First-principles data

CsTlTi2O5 (space group Cm), Al on Ti's site by the study of a defect (r²SCAN, against HSE06's band edges, with one trapped carrier's self-interaction removed) → dopant formation energy at mid-gap 0.71 eV